Formula  Case  Method  Remark  Result
bare Cu(111) surface  N atom (bonded to 3 Si, and to Cu of the surface) of intact adsorbed trisilylamine, θ = 1.14 nm⁻²  r2SCAN+rVV10  -  shortest N-Si bond distance 1.76 Å; maximum N–Si bond length 1.77 Å; N–Cu(surf) bond length 2.34 Å; height h above the top non-H atom of the adsorbate-free slab 2.3 Å
Al(CH3CH(CH2)CH3)2(hfac) adsorbed on Al-terminated θ-CuAl2(001)  hfac: hexafluoroacetylacetonate  rev-vdW-DF2  -  adsorption zero-point energy difference, adsorbed minus free state -0.05 eV; q<sub>Bader</sub>(ads) -1.90 e; work-function difference between the surface with and without the adsorbate, one adsorbate per 1.83 nm² 0.25 eV; highest harmonic vibrational frequency of the adsorbate 3082 cm-1
amorphous In-Zn oxide (In:Zn = 1:3)  In atom (bonded to 6 O at 2.12 to 2.26 Å), defect-free, quenched sample 4  LAK on r2SCAN geometries  such values missed their lab check, which had only other elements; a learned potential made the glass  ¹¹⁵In C_Q 161 MHz
aqueous cleavage of the Si-O bond of SiF3-OSO2OH (a cluster model of SiO2 in sulfuric acid) by acid hydrolysis with H3O⁺  with 3 extra explicit water molecules and 1 M etchant, via an associative route  LC-ωPBE-D3(BJ)/SMD//B3LYP-D4  this method missed its lab check; probably too high, as the hydronium must stay beside the bond  relative Gibbs energy of the pre-reactive complex (25 °C, separated reactants as zero) -6.0 kJ mol⁻¹; first transition-state free energy referenced to the reactants at infinite separation (silicon–oxygen bond formation, 25 °C) 16.5 kJ mol⁻¹; free-energy difference at 25 °C (first intermediate, an adduct, minus separated reactants) 11.5 kJ mol⁻¹; free energy of intermediate 2 (an adduct) with respect to the isolated reactants at 25 °C -8.0 kJ mol⁻¹; G<sub>rel</sub> of TS3 (breaking Si···O bond, 2 H transfers, zero at separated reactants, 25 °C) 13.8 kJ mol⁻¹; free energy of adduct intermediate IM3 with respect to the isolated reactants at 25 °C 6.0 kJ mol⁻¹
α-PbO2-type TiO2 with 1 B for Ti and 1 F for O in 8 formula units  lowest arrangement found, stress-free, space group P1  r2SCAN+rVV10  not checked against measurements; the α-PbO2-type cell's phonons weren't tested  average distance from Ti to its bonded neighbors 1.930 Å; effective CN of Ti atoms 5.4; average distance from B to its bonded neighbors 1.386 Å; effective CN of B atoms 3
rock-salt MgO  (001) film at -1% biaxial strain, space group I4/mmm, pseudocubic axes a ≤ b  LDA  the same calculation in PBEsol on the r2SCAN+rVV10 structure missed its lab check  electronic dielectric constant along a 3.08; bb component of the electronic dielectric tensor 3.08; high-frequency relative permittivity parallel to the c axis 3.12
the reaction Mo(NH)Cl2* → MoNCl2* + H* on Mo/N-terminated β-Mo2N(001)  -  harmonic transition-state theory on rev-vdW-DF2  this method missed its lab check on barriers; the barrier may be too low, as DFT didn't follow the whole path  log₁₀ of the forward rate constant k<sub>f</sub> (s⁻¹) at 200 °C 4.2; log₁₀ of the forward rate constant k<sub>f</sub> (s⁻¹) at 300 °C 5.6; log₁₀ of the forward rate constant k<sub>f</sub> (s⁻¹) at 400 °C 6.7; log10 of the site-normalized backward rate constant in s⁻¹ at unit coverages, 300 °C 3.8
single Re adatom on freestanding graphene with a trivacancy (V3)  adsorption site, 69-atom periodic sheet  r2SCAN+rVV10  -  Φ (atom side) 4.44 eV
HF adsorbed on β-Si3N4(0001) with 6.0 Cl and 6.0 NH per nm²  coverage 0.67 per nm², reacted: split into F (on Si) and HCl (with Cl from the surface, unbound), 1 F-H bond opened  ωB97M-V//r2SCAN+rVV10  not checked against measurements; other products may be lower  ΔE<sub>ads</sub>, reactive, from the gas phase (exothermic < 0) -0.79 eV
gas-phase dissociative electron attachment e⁻ + Et2S → CH3CH2SCH2 + CH3⁻  parent molecule: diethyl sulfide  CCSD(T)//ωB97X-D3(BJ)  not checked against measurements  E<sub>th</sub> (thermochemical, 0 K) 3.39 eV
amorphous SiO2 with 4.1 OH per nm²  reaction C5H9O2* + H* → tBuCOOH at a full inhibitor layer of pivalic acid (bound by tBuCOOH + OH* → C5H9O2* + H2O; 2.8 per nm²), 1.45 nm² cell  transition-state theory on optB88-vdW//r2SCAN+rVV10  r2SCAN+rVV10 missed its lab check on layers' densities and losses; one patch of a glass that a learned potential made; the slab has a lower form; with estimated vibrations  E<sub>a</sub>,des of the gaseous product at 250 °C (Arrhenius) 0.89 eV; log10 of the desorption rate constant of the gaseous product in s⁻¹ at 250 °C 8.3
non-crystalline In–Ga–Zn oxide with [In]:[Ga]:[Zn] = 2:2:1  O atom (neighbours Ga at 1.85 Å (which has 4 O), Ga at 1.85 Å (4 O), In at 2.15 Å (5 O)), no defects, quench #4, broadening = 1 eV, energy calibrated to expt. ZnO peak  r2SCAN with half a core hole  such values missed their lab check; a learned potential made the glass  O K-edge absorption threshold (taken at a cross-section of 0.25 Mb) 532.72 eV; center of gravity of the O K-edge absorption from 528 to 548 eV 539.20 eV; location of the 1st of 4 maxima in the O K-edge absorption cross-section 534.8 eV; energy of the 2nd of 4 peaks in the O K-edge XANES 537.7 eV; energy of the 3rd of 4 absorption maxima at the oxygen K edge 539.8 eV; position of the 4th of 4 absorption peaks at the O K edge 546.4 eV
gaseous GaF3⁺  doublet, cation of: gallium trifluoride  ωB97X-D3(BJ)  -  Ga partial atomic charge (Hirshfeld) 1.13 e; Hirshfeld q<sub>min</sub>(F) -0.15 e; Hirshfeld charge of the most positive fluorine atom 0.01 e; Hirshfeld ρ<sub>s</sub>(Ga) -0.01; minimum Hirshfeld atomic spin population ρ<sub>s</sub>(F) 0.00; highest F Hirshfeld spin population 0.50
hydroxylated α-Al2O3(0001), with 5.1 terminal OH and 5.1 bridging OH per nm²  reaction O-H* + Hf(NEtMe)4 → O-Hf(NEtMe)3* + HNEtMe (first ligand exchange), 1.37 nm² cell  RPBE//r2SCAN+rVV10  r2SCAN+rVV10 missed its lab check on barriers; no saddle was found; the barrier from the intact adsorbed state is unknown  max(E<sub>j</sub> − E<sub>i</sub>) over all states i and later states j of the reaction path, including the desorbed state 0.33 eV
clean Si<sub>0.5</sub>Ge<sub>0.5</sub>(001)-(2×1) surface, pseudomorphically strained to Si (−2.0% strain)  reaction PH3(g) → PH2* + H* (dissociative adsorption) at the two atoms of one dimer (bare Ge and bare Ge), 2.36 nm² surface cell  r2SCAN+rVV10  one random arrangement of the alloy  ΔZPE of the transition state relative to the separated reactants -0.02 eV; change in the product's energy relative to the separated reactants on including ZPE 0.04 eV
gas-phase dissociative ionization e⁻ + i-C3F7I → CF3CFICF2 + F⁺ + 2 e⁻  parent molecule: heptafluoro-2-iodopropane  PBE0-D3(BJ)//ωB97X-D3(BJ)  -  E<sub>th</sub> (thermochemical, 0 K) 22.39 eV